Computed values

We ran rev-vdW-DF2 on MoO<sub>2</sub>I adsorbed on tetragonal MoSi<sub>2</sub>(110) with mixed Mo/Si termination (remark: this method missed its lab check on binding energies) and found that its Gibbs free energy change on adsorption (harmonic) at 200 °C and 10 Pa is -3.43 eV, its Gibbs free energy change on adsorption (harmonic) at 300 °C and 10 Pa is -3.13 eV and its Gibbs free energy change on adsorption (harmonic) at 400 °C and 10 Pa is -2.84 eV.

When the Si-terminated HfSi(210) slab with SiBr<sub>3</sub>N(CH<sub>3</sub>)<sub>2</sub> adsorbed (bulk axes b < c < a) is calculated with r²SCAN+rVV10//rev-vdW-DF2 (remark: the same calculation in rev-vdW-DF2 missed its lab check on binding energies), the Gibbs free energy change on adsorption (harmonic) at 200 °C and 10 Pa is 0.24 eV, the Gibbs free energy change on adsorption (harmonic) at 300 °C and 10 Pa is 0.52 eV and the Gibbs free energy change on adsorption (harmonic) at 400 °C and 10 Pa is 0.80 eV.

We ran optB88-vdW//rev-vdW-DF2 on Al(C2H5)2I adsorbed on Al/Cu-terminated η2-CuAl(001) (axes b < c < a) (remark: the same calculation in rev-vdW-DF2 missed its lab check on binding energies) and found that its Gibbs free energy change on adsorption (harmonic) at 200 °C and 10 Pa is -0.58 eV, its Gibbs free energy change on adsorption (harmonic) at 300 °C and 10 Pa is -0.30 eV and its Gibbs free energy change on adsorption (harmonic) at 400 °C and 10 Pa is -0.02 eV.

When Al(C2H5)I2 adsorbed on Al/Cu-terminated θ-CuAl2(101) is calculated with rev-vdW-DF2 (remark: this method missed its lab check on binding energies; some starts fell apart, so it may be short-lived), the Gibbs free energy change on adsorption (harmonic) at 200 °C and 10 Pa is -0.48 eV, the Gibbs free energy change on adsorption (harmonic) at 300 °C and 10 Pa is -0.21 eV and the Gibbs free energy change on adsorption (harmonic) at 400 °C and 10 Pa is 0.06 eV.

We ran r²SCAN+rVV10//rev-vdW-DF2 on Ni(acac)2 adsorbed on Al-terminated Ni2Al3(10-11) (acac: acetylacetonate) (remark: the same calculation in rev-vdW-DF2 missed its lab check on binding energies) and found that its Gibbs free energy change on adsorption (harmonic) at 200 °C and 10 Pa is -4.26 eV, its Gibbs free energy change on adsorption (harmonic) at 300 °C and 10 Pa is -3.95 eV and its Gibbs free energy change on adsorption (harmonic) at 400 °C and 10 Pa is -3.64 eV.

When Al(Me-amd)(CH<sub>3</sub>)<sub>2</sub> adsorbed on Al/Ru-terminated RuAl(110) (Me-amd: N,N'-dimethylacetamidinate) is calculated with rev-vdW-DF2 (remark: this method missed its lab check on binding energies; some starts fell apart, so it may be short-lived), the Gibbs free energy change on adsorption (harmonic) at 200 °C and 10 Pa is -0.41 eV, the Gibbs free energy change on adsorption (harmonic) at 300 °C and 10 Pa is -0.07 eV and the Gibbs free energy change on adsorption (harmonic) at 400 °C and 10 Pa is 0.28 eV.

We ran optB88-vdW//rev-vdW-DF2 on cyclo[C(CH<sub>3</sub>)(SiCl<sub>3</sub>)CHCHCHCH] adsorbed on Si-terminated ZrSi<sub>2</sub>(021) (axes c < a < b) (remark: the same calculation in rev-vdW-DF2 missed its lab check on binding energies) and found that its Gibbs free energy change on adsorption (harmonic) at 200 °C and 10 Pa is 0.27 eV, its Gibbs free energy change on adsorption (harmonic) at 300 °C and 10 Pa is 0.57 eV and its Gibbs free energy change on adsorption (harmonic) at 400 °C and 10 Pa is 0.87 eV.

We ran optB88-vdW//rev-vdW-DF2 on SiH<sub>4</sub>(ads) on the mixed Si–Ti termination of C54-TiSi<sub>2</sub>(131) (unit cell edges a < b < c) (remark: the same calculation in rev-vdW-DF2 missed its lab check on binding energies; some starts fell apart, so it may be short-lived) and found that its Gibbs free energy change on adsorption (harmonic) at 200 °C and 10 Pa is 0.12 eV, its Gibbs free energy change on adsorption (harmonic) at 300 °C and 10 Pa is 0.36 eV and its Gibbs free energy change on adsorption (harmonic) at 400 °C and 10 Pa is 0.59 eV.

We ran rev-vdW-DF2 on Al(CH<sub>3</sub>O)I<sub>2</sub> on aluminum-terminated D0₂₃-structured ZrAl<sub>3</sub>(110) (remark: this method missed its lab check on binding energies) and found that its Gibbs free energy change on adsorption (harmonic) at 200 °C and 10 Pa is -1.60 eV, its Gibbs free energy change on adsorption (harmonic) at 300 °C and 10 Pa is -1.31 eV and its Gibbs free energy change on adsorption (harmonic) at 400 °C and 10 Pa is -1.02 eV.

We ran r²SCAN+rVV10//rev-vdW-DF2 on Mo(C<sub>6</sub>H<sub>6</sub>)<sub>2</sub>(ads) on Mo<sub>3</sub>Si(110) with Si termination (remark: the same calculation in rev-vdW-DF2 missed its lab check on binding energies) and found that its Gibbs free energy change on adsorption (harmonic) at 200 °C and 10 Pa is 0.18 eV.

When PtF<sub>6</sub>(ads) on Pt(111) is calculated with optB88-vdW//rev-vdW-DF2 (remark: the same calculation in rev-vdW-DF2 missed its lab check on binding energies), the Gibbs free energy change on adsorption (harmonic) at 200 °C and 10 Pa is -2.11 eV, the Gibbs free energy change on adsorption (harmonic) at 300 °C and 10 Pa is -1.85 eV and the Gibbs free energy change on adsorption (harmonic) at 400 °C and 10 Pa is -1.59 eV.